compound	space group	system	method	remark	result
MoSeTe	-	2D slab	DFT (PBEsol)	doubtful	ionization potential 4.84 eV
In2PAs	P-4m2	-	DFT (LDA)	-	volume per atom 26.2 Å³/atom
VHfSe₂Te₂	-	2D slab	DFT (PBE)	doubtful	work function φ 4.84 eV
SnNiCe	#62	-	DFT (PBEsol)	-	E_f -0.59 eV/atom